Simulation summary

Task: estimate the r2SCAN+rVV10 result for the reaction O-H* + MoCl5 → O-MoCl4* + HCl at a full inhibitor layer of butyl(dimethylamino)dimethylsilane (bound by SiMe2(nBu)(NMe2) + H* → SiC6H15* + C2H7N; 2.7 per nm²), less one molecule per cell, on amorphous Al2O3 surface with an OH density of 7.2 nm⁻² (supercell area of 1.11 nm²) (remark: an unconfirmed saddle; one patch of a glass that a learned potential made; the reference layer relaxed to a lower form; the slab has a lower form).
Answer: TS bond length of the reacting H–Cl pair 1.52 Å, TS bond length of the reacting Mo–O pair 1.93 Å, TS bond length of the reacting O–H pair 1.27 Å and TS bond length of the reacting Mo–Cl pair 2.69 Å

Task: estimate the r2SCAN+rVV10 result for the reaction O-H* + HfCl4 → O-HfCl3* + HCl at a full inhibitor layer of aniline (bound by aniline → C6H6N* + H*; 1.4 per nm²), less one molecule per cell, on SiO2 (amorphous, dried, strained exposed Si, 1.4 free OH/nm²) (supercell area of 1.45 nm²) (remark: one patch of a glass that a learned potential made; the slab has a lower form).
Answer: TS bond length of the reacting H–Cl pair 1.43 Å, TS bond length of the reacting Hf–O pair 2.04 Å, TS bond length of the reacting O–H pair 1.38 Å and TS bond length of the reacting Hf–Cl pair 2.73 Å